DFT results

1. cubic HfPdCuIn (F-43m): WC density of states within about 0.2 eV of the Fermi energy 0.386 states/eV per atom, ⟨v$_{F}$⟩ 5.273 10⁵ m/s
2. MnP-type PdGe (Pnma), at 5 GPa: PBEsol density of states within about 0.2 eV of the Fermi energy 0.231 states/eV per atom
3. trigonal NbMo$_{2}$S$_{3}$Se$_{3}$ (P3m1), uniaxially strained by -1% along [1-100]: GFN1-xTB (tight binding) (remark: doubtful: it relaxed to a cell whose proportions differ from the given one's by over 8%) density of states within about 0.2 eV of the Fermi energy 0.506 states/eV per atom, energy difference ΔE with respect to the unstrained lattice 0.607 meV per atom, uniaxial stress (+ tensile, − compressive) -1.195 GPa
4. beta-Ta$_{2}$N, uniaxially strained by +2.4% along [1-100]: HSE12 density of states within about 0.2 eV of the Fermi energy 0.247 states/eV per atom, energy difference ΔE with respect to the unstrained lattice 9.270 meV per atom, uniaxial stress (+ tensile, − compressive) 9.692 GPa
5. bcc In: HSE06 density of states within about 0.2 eV of the Fermi energy 0.416 states/eV per atom, ⟨v$_{F}$⟩ 16.96 10⁵ m/s
6. tetragonal CoRh$_{4}$ (I4/m): BLYP density of states within about 0.2 eV of the Fermi energy 1.588 states/eV per atom, DOS spin polarization near E$_{F}$ -4.58 %, largest single-site spin moment (m$_{max}$) 1.855 μ_B
7. orthorhombic Zr$_{3}$W$_{3}$Ir$_{2}$ (Pmm2): PBEsol density of states within about 0.2 eV of the Fermi energy 0.689 states/eV per atom
8. monoclinic Sc$_{5}$Si$_{4}$ (C2/m): PBEsol density of states within about 0.2 eV of the Fermi energy 0.671 states/eV per atom, Voigt–Reuss–Hill shear modulus 66.28 GPa, Hill Young's modulus E$_{H}$ 162.6 GPa, VRH Poisson's ratio 0.227, longitudinal acoustic velocity (polycrystalline average) 7.421 km/s, polycrystalline transverse sound velocity 4.411 km/s
9. trigonal NiAgCu$_{2}$Al$_{6}$ (P3m1): LDA density of states within about 0.2 eV of the Fermi energy 0.280 states/eV per atom
10. L1₁-ordered PtCu, +0.8% isotropic strain within the (10-10) plane: r2SCAN density of states within about 0.2 eV of the Fermi energy 0.390 states/eV per atom, ⟨v$_{F}$⟩ 8.036 10⁵ m/s, energy difference ΔE with respect to the unstrained lattice 1.799 meV per atom, average in-plane stress (tensile positive) 2.736 GPa
11. NbW2B6 (R-3m): LAK density of states within about 0.2 eV of the Fermi energy 0.303 states/eV per atom
12. orthorhombic Zr$_{2}$NiPt (Pmc2$_{1}$): r2SCAN density of states within about 0.2 eV of the Fermi energy 0.727 states/eV per atom
13. Hg3PdGa2Al3 (P-62m): HSE06 (remark: doubtful) density of states within about 0.2 eV of the Fermi energy 0.354 states/eV per atom
14. tetragonal Au$_{4}$Ag$_{4}$Pb (I4/mmm): HSE06 density of states within about 0.2 eV of the Fermi energy 0.230 states/eV per atom
15. tetragonal Li$_{4}$Ag$_{3}$ (I4/mmm), lattice parameters set to Mg$_{4}$Ag$_{3}$ values: OFR2 density of states within about 0.2 eV of the Fermi energy 0.330 states/eV per atom
16. rhombohedral La$_{4}$Zn$_{2}$In (R-3m): LDA density of states within about 0.2 eV of the Fermi energy 1.025 states/eV per atom